First-principles data

| Formula | Symmetry | Case | Functional | Result |
|---|---|---|---|---|
| ZrTi₂SnS₈ | No. 10 | (001) biaxial strain, ε = +1.5% | rVV10 | average volume per atom 22.0 Å^3/atom |
| K₅AuO₂Se | No. 123 | - | BLYP | minimum optical phonon frequency ω_min at the Γ point (imaginary modes negative) 53.53 cm-1 |
| Au₈OF₆ | No. 148 | - | HSE06 hybrid DFT | ΔHf -0.25 eV atom⁻¹ |
| NaAg₃ZrSe₄ | No. 215 | - | DFT-LDA | mh* (harmonic average over directions) 0.618 mₑ |